Calculated properties

| compound | space group | system | method | remark | result |
|---|---|---|---|---|---|
| alpha-alumina | - | Hf$_{\mathrm{Al}}$-Hf$_{\mathrm{Al}}$ pair, charge 0, spin 1, about Ci symmetry, nucleus: Hf with 6 O at 2.05 to 2.17 Å, part of the defect and with the most spin, mean of 2 alike | r2SCAN on HSE06 geometries | the ground state is unsure | net spin within the atom's Voronoi cell 0.688 electrons |
| (111) face of bare aluminum | - | ordered monolayer of the carboxylic acid C7HF5O2 (R-COOH → RCOO* + ½ H2, R = pentafluorophenyl), 4.15 molecules per nm², 2 per cell | BEEF-vdW on rev-vdW-DF2 geometries | this kind of calculation missed its lab check; such changes were mostly too negative; a thicker slab binds a little more weakly | work function change upon coating 0.33 eV |
| wurtzite-type Zn$_{0.67}$Mg$_{0.33}$O containing Si at 4.17% of cation sites and charge-balancing cation vacancies at 4.17% of cation sites | - | stress-free, one quasi-random Zn28Mg16Si2O48 cell | HSE | not checked against measurements | ε$_{⊥}$(0) relative to c at fixed strain 7.29; static dielectric tensor component ε$_{33}$ at fixed strain 8.45 |
| gaseous GaCl(NH3) | - | name: amminechlorogallium | binary-encounter-Bethe (BEB) theory on Hartree-Fock orbitals with an ωB97M-V threshold | this method missed its lab check | peak total electron-impact ionisation cross-section 9.77 Å² |
| the reaction SiFN(CH3)2* → N(CH3)2* + SiF* on Si/Ti-terminated Ti5Si3(0001) | - | - | harmonic transition-state theory on r2SCAN+rVV10//rev-vdW-DF2 | the same calculation in rev-vdW-DF2 missed its lab check on barriers; run without spin, with rev-vdW-DF2's change with spin added; the program warned about an electronic state | decadic logarithm of the forward rate coefficient in s⁻¹ at 200 °C -2.4; decadic logarithm of the forward rate coefficient in s⁻¹ at 300 °C 0.4; decadic logarithm of the forward rate coefficient in s⁻¹ at 400 °C 2.4; log10 of the reverse reaction rate per site in s⁻¹ at unit coverages and 300 °C 1.4 |
| gaseous Cr(C6H6)(CO)3 | - | name: (benzene)tricarbonylchromium | ωB97M-V//ωB97X-D3(BJ) | - | Cr 3d weight in the hole orbital created by vertical ionization 62 %; C 2p weight in the hole orbital created by vertical ionization 24 %; O 2p weight in the hole orbital created by vertical ionization 13 %; root-mean-square (RMS) radius of the orbital from which the electron is removed in vertical ionization 1.7 angstrom |
| Mg2 cluster on Co(0001) | - | lowest flat-lying form | RPBE | - | shortest Mg-Mg distance in the cluster 3.21 angstrom; shortest bond length to surface Co 2.61 angstrom; cluster net charge from Bader analysis 1.95 e; m$_{s}$ of the cluster (Hirshfeld, net) 0.2 Bohr magnetons; metal–support adhesion energy of the whole cluster, with the free cluster held in its adsorbed shape (positive if bound) 3.10 eV |
| 2-atom Mn cluster on CH$_{3}$-covered Si(111) with full coverage of one CH$_{3}$ on each top-layer Si atom | - | unreacted with the surface | r2SCAN+rVV10 | this method missed its lab check; may include a change of the surface itself; an atom lies within the surface; rests on an intact structure that is metastable against reacting with the surface; the flat form isn't level | E(heaped or upright) − E(flat-lying) -0.76 eV |
| the gas-phase reaction Al(CH3CH(CH3)O)(CH3)2 + Si(OH)3(Si(OH)3) → Al(CH3CH(CH3)O)(Si(OH)3)(CH3) + Si(OH)3(CH3) | - | second reactant: a molecular model of an oxygen vacancy, which is an Si-Si bond; surface modeled: silica | ωB97X-D3(BJ) | the pair has a much lower bound form, so the molecule may stay on the site instead | S(products) − S(reactants) at 298 K and 1 bar 6.7 J/(mol K); ZPE correction to ΔH$_{rxn}$ 1.5 kJ mol⁻¹ |
| homogeneous gas-phase protolytic reaction between RuH$_{2}$(O)F$_{2}$ and H$_{2}$ producing RuH$_{3}$(O)F and HF | - | - | r2SCAN-D4//ωB97X-D3(BJ) | the same calculation in ωB97M-V missed its lab check on transition metals' reaction enthalpies; a species has a lower, rearranged form | ΔH$_{rxn}$ at 298 K -20.2 kJ mol⁻¹ |
| non-crystalline Ga$_{2}$O$_{3}$ | - | Ga atom (bonded to 5 O at 1.89 to 1.96 Å), defect-free, quenched sample 8 | r2SCAN with semicore states | such values missed their lab check; a learned potential made the glass | gallium-71 quadrupolar coupling C_Q -18.5 MHz |
| gaseous NbCl4(NEtMe) | - | name: tetrachloro(ethylmethylamido)niobium | G0W0@ωB97X-D3(BJ)//ωB97X-D3(BJ) | not checked against measurements | binding energy of occupied level 13, counted from the highest, with levels of like energy grouped 15.3 eV; binding energy of occupied level 14, counted from the highest, with levels of like energy grouped 16.1 eV; binding energy of occupied level 15, counted from the highest, with levels of like energy grouped 17.0 eV; binding energy of occupied level 16, counted from the highest, with levels of like energy grouped 17.4 eV; binding energy of occupied level 17, counted from the highest, with levels of like energy grouped 20.4 eV; binding energy of occupied level 18, counted from the highest, with levels of like energy grouped 22.8 eV |
| Ni atom inserted into amorphous Si$_{4}$O$_{5}$N$_{2}$ | - | charge +2, Fermi level at mid-gap, mean over cells' lowest sites | PBEsol on r2SCAN geometries | not checked against measurements; a learned potential made the glass | incorporation energy with respect to bulk Ni 4.29 eV; E$_{sol}$ (ref. free Ni atom) -1.17 eV |
| CHCHCHCHC adsorbed on Si-terminated HfSi(210) (axes b < c < a) | - | - | r2SCAN+rVV10//rev-vdW-DF2 | the same calculation in rev-vdW-DF2 missed its lab check | formation energy (reference species: CH$_{4}$(g), H$_{2}$(g)) 5.68 eV |
| A-type lanthanum oxide | - | C$_{\mathrm{O}}$, net spin 1 μB at charge +1 and 2 μB at charge 0, in a metastable form at charge 0 | r²SCAN | one charge is never the lowest (negative U); from an extrapolated curve; such values missed their lab check | relaxation energy in charge state 0, from the equilibrium geometry of charge state +1 0.95 eV; Huang–Rhys factor in charge state 0, starting from the geometry of charge state +1 39 |
| fluorinated monoclinic HfO2(001), with 7.6 bridging F per nm², then modified (added HF: 0.9 per nm²) | - | recoil ejection of HfF from the surface, kick along the outward normal to the group HfF as a whole, which has 4 Hf-O and 2 Hf-F bonds to the surface and whose Hf lies 1.74 Å below the highest atom, 1.06 nm² cell at 0 K, one trajectory after a recoil of 14.12 eV, the departing fragment being the kicked atoms with any ligands that hung on them, less any that have broken away | r2SCAN molecular dynamics | may be off, as the trajectory didn't conserve energy well | force pulling the departing fragment back at t = 155.8 fs 0.12 eV/Å; force pulling the departing fragment back at t = 193.3 fs -0.58 eV/Å; force pulling the departing fragment back at t = 226.3 fs -0.85 eV/Å; force pulling the departing fragment back at t = 259.3 fs 1.33 eV/Å; force pulling the departing fragment back at t = 295.3 fs 1.96 eV/Å; force pulling the departing fragment back at t = 337.29 fs 0.68 eV/Å |
| bixbyite indium oxide | Ia-3 | Zn$_{\mathrm{In}}$-Ti$_{\mathrm{In}}$ pair, charge +1, spin 1/2, on the In site with 6 O at a mean 2.19 Å and the In site with 6 O at a mean 2.19 Å, about C1 symmetry, nucleus: O with 3 In at 2.16 to 2.26 Å, with the most spin | HSE | a lower, rearranged state exists | ¹⁷O HFC principal value A$_{ii}$ (lowest in magnitude) 75.0 MHz; ¹⁷O principal hyperfine coupling constant (middle by magnitude) 75.5 MHz; principal component of A(¹⁷O) with the largest absolute value -293 MHz; core spin-polarisation contribution to A$_{iso}$(¹⁷O) 107 MHz |
| gas-phase reaction Mo(N(CH3)2)4 + Si(OH)(NH2)3 → Mo(OSi(NH2)3)(N(CH3)2)3 + HN(CH3)2 | - | second reactant: a molecular model of a silanol on nitride; surface modeled: silicon nitride | ωB97X-D3(BJ) | - | singlet TS entropy relative to isolated reactants (T = 298 K, p = 1 bar) -198.8 J/(mol K); ΔZPVE from the separated reactants to the singlet TS -0.8 kJ mol⁻¹ |
| amorphous Ga-Zn oxide (Ga:Zn = 5:1) | - | O atom (bonded to 3 Ga; 3.64 Å from the defect) at an O vacancy (charge 0; the missing O was bonded to 3 Ga; nearest metals Ga at 1.6 Å, Ga at 1.7 Å, Ga at 2.3 Å, Ga at 3.2 Å and Ga at 3.3 Å) | r²SCAN | not checked against measurements; a learned potential made the glass; includes a lasting rearrangement of the glass; with the core hole its sign may differ | initial-state O 1s binding energy relative to the average for oxygen in the defect-free film 0.53 eV; defect-induced initial-state shift in the O 1s binding energy of the same atom -0.06 eV |
| amorphous SiO$_{2}$ (1.4 free OH nm⁻²) | - | one impact of a neutral 25 eV Cl atom, incident along the normal, on a line that passes 0.34 Å from O 0.6 Å below the top and 1.46 Å from Si 1.2 Å below the top, slab at 0 K, depths below the host's highest atom, negative above it | r2SCAN molecular dynamics | one trajectory, not a mean; a learned potential made the glass | projectile d$_{NN}$ (t = 0.8 fs) 3.32 angstrom; projectile d$_{NN}$ (t = 6.2 fs) 2.69 angstrom; projectile d$_{NN}$ (t = 11.5 fs) 2.07 angstrom; projectile d$_{NN}$ (t = 17.2 fs) 1.53 angstrom; projectile d$_{NN}$ (t = 22 fs) 1.37 angstrom; projectile d$_{NN}$ (t = 25 fs) 1.48 angstrom |
| gaseous GeCl2(NMe2)2 | - | name: dichlorobis(dimethylamino)germane | G0W0@ωB97X-D3(BJ)//ωB97X-D3(BJ) | not checked against measurements | binding energy of occupied level 16, counted from the highest, with levels of like energy grouped 20.5 eV; binding energy of occupied level 17, counted from the highest, with levels of like energy grouped 21.1 eV; binding energy of occupied level 18, counted from the highest, with levels of like energy grouped 23.2 eV; binding energy of occupied level 19, counted from the highest, with levels of like energy grouped 24.6 eV; binding energy of occupied level 20, counted from the highest, with levels of like energy grouped 25.1 eV; binding energy of occupied level 21, counted from the highest, with levels of like energy grouped 28.1 eV |
| amorphous Ta$_{2}$O$_{5}$ with 4.7 OH groups/nm² | - | C atom (in CH3AlCl; bonded to 3 H and Al) of the adsorbed product of the step O-H* + AlMe2Cl → O-AlMeCl* + CH4, coverage 0.79 per nm² | HSE06 ΔSCF on r2SCAN+rVV10 geometries | not checked against measurements; one small patch, and a learned potential made the glass; the surface is metastable, as it has a lower form; the product may have lower forms | ΔBE(C 1s) vs. C bonded to 3 H and Al in AlMe2Cl(g) -2.31 eV |
| cobalt monosilicide (CoSi) | P2$_{1}$3 | unsupported (110) film with a thickness of 1.86 nm, made, 36 atomic layers, both faces Si-terminated and cut 0.58 Å above the next Co/Si layer | r²SCAN | magnetic here, unlike the bulk, perhaps spuriously; functionals differ widely on its moments | electronic density of states at the Fermi energy, N(E$_{F}$) 0.232 states/(eV atom) |
| Mo(NH)I$_{3}$(ad) → MoNI$_{3}$(ad) + H(ad) on β-Mo$_{2}$N(001) (Mo/N-terminated) | - | - | harmonic transition-state theory on optB88-vdW//rev-vdW-DF2 | the same calculation in rev-vdW-DF2 missed its lab check on barriers; the program warned about an electronic state; further bonds break past the saddle | decadic logarithm of the forward rate coefficient in s⁻¹ at 200 °C 3.5; decadic logarithm of the forward rate coefficient in s⁻¹ at 300 °C 5.2; decadic logarithm of the forward rate coefficient in s⁻¹ at 400 °C 6.4; log10 of the reverse reaction rate per site in s⁻¹ at unit coverages and 300 °C 2.1 |
| NH-terminated TiN(111) (1 ML of NH on the sites of the next N layer) | - | C atom (in C4H13N2Si; bonded to 3 H and N; one of 4 alike) of the adsorbed product of the step N-H* + SiH(NMe2)3 → N-SiH(NMe2)2* + HNMe2, coverage 1.08 per nm² | PBEsol ΔSCF on r2SCAN+rVV10 geometries | its lab check passed, but had no case like this; an idealized termination; the product may have lower forms; the hole is probably overscreened in this small cell | C 1s core-level binding energy relative to E$_{F}$ (calibrated against one experimental peak) 286.83 eV |
| crystalline InAlP$_{2}$ (P-4m2) with 6.8×10²⁰ cm⁻³ of Sn impurities at 6.25% Al-site occupancy | - | ordered alloy, periodic array of neutral dopants, at the undoped r2SCAN lattice, no spin-orbit coupling | HSE06 on r2SCAN geometries | not checked against measurements | calculated intrinsic band gap of the host material 2.267 eV |
| aluminum nitride (AlN) | - | C$_{\mathrm{Al}}$, net spin 0 μB at charge -1 and 1 μB at charge -2, in a metastable form at charge -1 | HISS | it has rearranged away from the named sites; one charge is never the lowest (negative U); such values missed their lab check | relaxation energy in charge state -1, from the equilibrium geometry of charge state -2 1.67 eV |
| baddeleyite (zirconia) | - | V$_{\mathrm{O}}$-Si$_{\mathrm{Zr}}$ pair, charge 0, at a 3-fold site of O, C1 symmetry, atom: the defect's Si, with 3 O as neighbours | r²SCAN | - | highest single-atom vibrational wavenumber with all other atoms frozen 492 cm^-1; middle principal Einstein frequency of the atom with the rest of the lattice held fixed 432 cm^-1; Einstein wavenumber along the softest principal axis (all other atoms fixed) 385 cm^-1 |
| 2-electron reduction of aqueous [TeOF(OH)$_{4}$]⁻ to [TeOF(OH)$_{2}$]⁻ with uptake of 2 H⁺ and loss of 2 H$_{2}$O | - | - | ωB97M-V/SMD//B3LYP-D4 with 12 explicit outer waters plus a DLPNO-CCSD(T) correction found without them | the method's mean absolute error on like measurements is 0.08 V; a species may have a lower form | standard redox potential (vs. SHE) 1.00 V |
| reaction 3 Al(CH3CH(CH2)CH3)3(g) + Cu(acac)2(g) → CuAl(s) + 2 Al(CH3CH(CH2)CH3)2(acac)(g) + 5 CH3C(CH2)CH3(g) + 5/2 H2(g) | - | acac: acetylacetonate | optB88-vdW//rev-vdW-DF2 | this method missed its lab check, putting depositions too far uphill | reaction energy from total electronic energies -2.10 eV; ΔG$_{rxn}$ (200 °C, each gas at 1 bar) -6.41 eV; ΔG$_{rxn}$ (300 °C, each gas at 1 bar) -7.17 eV; ΔG$_{rxn}$ (400 °C, each gas at 1 bar) -7.94 eV |
| amorphous InGaZnO4 of low density (5.24 g/cm³) | - | nearest metal to an H on metal at an O vacancy holding one H (charge -1; with two electrons trapped on metals) | r2SCAN ΔSCF | not checked against measurements; a learned potential made the glass; without the cell's charged background, about 0.2 eV higher per unit of positive charge; some sites may ionize in a larger cell; most sites are probably less stable than at charge +1 | mean Zn 2p core-level binding-energy shift over 12 Zn sites (relative to the Zn mean in the defect-free film) -0.05 eV; min. ΔBE(Zn 2p) (12 Zn sites, vs. mean Zn BE of the defect-free film) -0.53 eV; Zn 2p BE shift vs. the defect-free film's Zn mean (highest of 12 sites occupied by Zn) 0.57 eV; relative Zn 2p binding energy (Zn mean in the defect-free film set to zero), mean across the 3 sites with 2 O + 1 H coordination 0.13 eV; relative Zn 2p binding energy (Zn mean in the defect-free film set to zero), mean across the 9 sites with 3 O + 1 H coordination -0.11 eV |
| m-Hf$_{0.5}$Zr$_{0.5}$O$_{2}$ (-111) slab in vacuum (P21/c, 3 cation layers) | - | Hf and Zr in alternate planes, with 4 × (O replaced by 2 F) on each face per 44 Å² cell | r2SCAN+rVV10 | not checked against measurements | mean bond length of F bound to 1 cation (at the face with the lower vacuum level) 1.88 Å; mean Bader charge of F bound to 1 cation (at the face with the lower vacuum level) -0.65 e; avg. F bond length (F CN = 2, lower-E$_{vac}$ side) 2.14 angstrom; average net charge from Bader partitioning for fluorine bonded to 2 cations at the surface with the lower vacuum energy level -0.72 e; avg. F bond length (F CN = 3, lower-E$_{vac}$ side) 2.27 angstrom; average net charge from Bader partitioning for fluorine bonded to 3 cations at the surface with the lower vacuum energy level -0.77 e |